Fe4Co3Pd (P4/mmm) was studied in DFT-PBE, where its net moment equals 2.13 μB/atom.

B2 NiAl (Pm-3m) (+1.6% biaxial strain in the (111) plane, other dimensions held) was studied in DFT-PBE, where its density of states within about 0.2 eV of the Fermi level equals 0.429 states/eV per atom, its mean Fermi velocity equals 7.161 10⁵ m/s, its energy relative to the unstrained cell equals 7.296 meV/atom and its mean in-plane stress, positive in tension equals 5.815 GPa.

W4SeS7 (Cm) was studied in PET-OMat-S+D3(BJ) (machine-learned potential), where its volume equals 17.9 Å³/atom.

Within DFT-PBEsol, Li2TaNbO6 (R-3) (-3% uniaxial strain along [11-20]) is found to have a volume of 10.4 Å³/atom.

Within DFT-PBEsol, ZrSiC2 (R3m) (+0.8% strain applied along the [0001] axis) is found to have a calculated band gap of 0.92 eV.

Within DFT (LDA), MgBi (P-6m2) (-1% equibiaxial strain in (0001)) is found to have a volume of 26.2 Å³/atom.

Within DFT-PBEsol, t-hafnia (-1.5% equibiaxial strain in (001)) is found to have a mean electron mass of 0.82 m_e.

Within WC, RbAgI2 (P-3m1) (at a pressure of 1 GPa) (remark: without LO-TO splitting) is found to have a top optical phonon of 108 cm-1.